First-principles data

SnSiO₄ (space group Pnc2) / PBE+D3(BJ) (remark: doubtful: it includes the strain energy of another functional's geometry) / energy of mixing from SnO2 and SiO2 in the Pbcn structure: 100.3 meV/atom